amorphous O-Ge (33.3 at.% Ge, balance O), H in an interstitial position, mean of the individual site values | hybrid DFT (HSE06) (remark: this method missed its lab check; a learned potential made the glass; often inside a band) | vertical level position in the gap measured from E<sub>V</sub>, charge change 0 to -1 5.49 eV | unrelaxed charge transition level, energy below E<sub>CBM</sub>, 0 → -1 in the 0 geometry -0.30 eV
amorphous Si<sub>3</sub>N<sub>4</sub>, Si-site Cu, mean of the individual site values | hybrid DFT (HSE06) (remark: this method missed its lab check in oxides; a learned potential made the glass) | vertical level position in the gap measured from E<sub>V</sub>, charge change -2 to -3 4.01 eV | unrelaxed charge transition level, energy below E<sub>CBM</sub>, -2 → -3 in the -2 geometry 0.20 eV | vertical level position in the gap measured from E<sub>V</sub>, charge change -3 to -2 2.10 eV | unrelaxed charge transition level, energy below E<sub>CBM</sub>, -3 → -2 in the -3 geometry 2.11 eV